Crystal, Space group, System, experiment, Theory, Remark, Result
Na5Al32Ge4, P4mm, -, -, r²SCAN+rVV10, -, net moment 0.0 μB/atom
PtSi (platinum monosilicide), "I4/mcm, #140", -, "PtSi (MnP type, Pnma): density 12.394 g/cm³ (X-ray density)", r2SCAN, -, density 9.32 g/cm³; energy above competing phases 277 meV/atom; cohesive energy 5.59 eV/atom; states at Fermi level 0.42 per eV per atom
CsLiS, "P4/nmm, #129", -, -, r²SCAN+rVV10, -, density 3.75 g/cm³; cohesive energy 3.24 eV/atom
NbO₄Sn₂, "P4₂/m, #84", -, -, r2SCAN, -, mean surface energy of the equilibrium shape 0.49 J/m²; share of the equilibrium shape on its main form of face 60 %; flatness of the equilibrium shape 1; elongation of the equilibrium shape 1.73; sphericity of the equilibrium shape 0.87; formation energy of a 5 nm particle -1.897 eV per atom
BeLi₂O₂, "Ibam, #72", -, -, G0W0 from r²SCAN, -, least direct gap by G0W0 from r2SCAN 9.14 eV; excess of the least direct gap over the band gap by G0W0 from r2SCAN 0.00 eV
Mg₃Mo₆O₁₆Rb₂, "P6₃/mmc, #194", -, -, r2SCAN, -, energy of formation -2.3 eV/atom
Cd₆GeHg₃Li₂Se₈Te₄, "P222, #16", -, -, r²SCAN+rVV10, -, density 5.95 g/cm³; energy above competing phases 48 meV/atom; cohesive energy 2.60 eV/atom
Cu₂MgNi₃, "R3m, #160", (101̄1) surface, -, r2SCAN, -, surface energy 1.8 J/m2
As₄Mg₂₃N₈Sb₄Zn, "P4/mmm, #123", -, -, r2SCAN, -, net moment 0.0 μB/atom
MgVSiO4, P4122, neutral Si vacancy, -, r²SCAN+U, -, change of the net moment by a vacancy 2 μB
CsPd2P4, I4/mmm, (211) surface, -, r2SCAN, -, work function 3.9 eV
KHf4Nb2N9, C2/m, interstitial He, -, revTPSS, in a cell of 16 atoms, binding energy of one added He atom -0.06 eV; volume that one added He atom takes up 2.1 Å³
wurtzite beryllium telluride, -, -, -, "r²SCAN's harmonic phonons, and in part a learned potential's expansion of a structure that it relaxed and DFT didn't", -, "zero-point shift of the gap, with r2SCAN's phonons -77 meV; shift of the gap at 300 K from the static crystal's, with r2SCAN's phonons -128 meV; change of the gap with temperature near 300 K, with r2SCAN's phonons -0.268 meV/K"
ordered UGe₀.₅Si₂.₅, "I4/mmm, #139", -, -, PBEsol, -, shear modulus 102 GPa; Young's modulus 247 GPa
BaCa₄InPt₂, "C2/m, #12", face: (1 0 -1), -, r2SCAN, -, surface energy of the lowest termination of (10−1) 0.44 J/m²; work function of the lowest termination of (10−1) 2.02 eV
L10 GaMn, -, "(110) surface, slab: large", -, RPBE, -, adsorption energy of H by RPBE 0.10 eV; adsorption energy of N by RPBE 0.06 eV; adsorption energy of H less that of N by RPBE 0.04 eV
B₃TaTi, "Cmcm, #63", (151) surface, -, PBEsol, -, work function 4.1 eV
KNa₂O₄V, "I4̄2m, #121", substitutional N on the O site, -, r2SCAN, -, room-temperature width of the acceptor's emission band 0.68 eV
Ge₆Pt₁₁, "C222, #21", -, -, r2SCAN, -, energy of formation -0.4 eV/atom
Ni₇O₂₇Sr₁₄, "Immm, #71", -, -, r²SCAN+U, -, calculated band gap 0.0 eV
K₅N₅OTi₃, "Ima2, #46", -, -, r2SCAN, -, shear modulus 20 GPa; Young's modulus 53 GPa
As₂NaSn₂, "R3̄m, #166", -, -, r2SCAN, -, density 5.25 g/cm³; cohesive energy 2.96 eV/atom; states at Fermi level 0.305 per eV per atom
Ba₄CuSi₁₉Zn₃, "R3c, #161", -, -, r2SCAN, -, calculated band gap 0.0 eV
MoTeSe, P-6m2, -, -, HSE06, -, calculated least direct gap 0.79 eV; calculated band gap with spin-orbit coupling 0.60 eV